glassy InGaZnO₄, Ga atom (bonded to 4 O; 3.71 Å from the defect) at an O vacancy holding one H (charge +1; as H on metal; the missing O was bonded to 1 In, 1 Ga and 1 Zn; nearest metals Zn at 1.9 Å, Ga at 2.0 Å, In at 2.2 Å, Ga at 2.6 Å and Ga at 2.9 Å) by DFT (r2SCAN) (remark: not checked against measurements; a learned potential made the glass; without the cell's charged background, about 0.2 eV higher per unit of positive charge; with the core hole its sign may differ) -> initial-state gallium 1s core-electron binding energy minus its mean value in the film without defects -0.13 eV, initial-state Ga 1s core-level shift (CLS) from the same atom's binding energy in the pristine structure 0.01 eV